Simulation summary

Compound & Symmetry & Case & Method & D(E) averaged from about 0.2 eV below to about 0.2 eV above E$_{F}$ [states/eV per atom] & Maximum site-projected spin moment [μB] & Largest orbital moment magnitude on any atom [μB] \\
\hline
FeCo$_{8}$ (100) surface & I4/mmm & d$_{slab}$ = 3.7 Å & vdW-DF-cx+SOC & 1.611 & 2.336 & 0.117 \\